ZnCdSi$_2$P$_4$ (I$\bar{4}$), Cu$_{\mathrm{Zn}}$ / the study of a defect (r²SCAN, against HSE06's band edges) / defect formation energy (DFE) with E$_F$ at the center of the band gap, under defect-favoring growth conditions: 0.16 eV / mid-gap defect formation energy minimised over sites and allowed chemical potentials: 0.16 eV